First-principles data

With PET-OMAD-S (machine-learned potential), we obtain for GeSiC2 (P63mc) a V/N of 11 Å³ per atom.

With PBE+U, we obtain for Rb4HgNi3F12 (R-3m) an E_form of -2.5 eV/atom.

With LDA (VWN), we obtain for cubic TaZn2 (No. 227) (+0.5% strain applied along the [111] axis) a DOS at the Fermi level of 0.391 states/eV per atom.

Calculations on Mg2ZrSnS6 (R3) with PET-OMat-S (machine-learned potential) yield a single-crystal elastic constant C44 of 24.33 GPa, a VRH Poisson's ratio of 0.330, a polycrystalline longitudinal sound velocity of 5.422 km s⁻¹, a polycrystalline transverse sound velocity of 2.732 km s⁻¹ and a Debye temperature from elastic constants of 327.6 K.

With PBEsol, we obtain for trigonal ordered Si0.0625Ge0.9375 (No. 156) ((0001)-plane biaxial strain: +2%, cell clamped out of plane) a mean NN distance of 2.476 Å, a min. Si–1NN distance of 2.444 Å and a longest Si–neighbour distance in the first coordination sphere of 2.476 Å.

Calculations on TiNbAl6 (C2/m) (+1% biaxial strain in the (100) plane) with LDA yield a V/N of 16 Å³ per atom.

With PBEsol, we obtain for SbGa3N2P2 (Pm) (at 20 GPa) a V/N of 13 Å³ per atom.

Calculations on monoclinic WMoS2Se2 (No. 6) with r²SCAN+D3(BJ) yield an a-axis length of 5.598 Å, a b-axis lattice constant of 3.234 Å, a c lattice constant of 12.72 Å, a density ρ of 7.236 g/cm^3, a mean NN distance of 2.442 Å and a ∠(a, c) of the conventional cell of 90.48 degrees.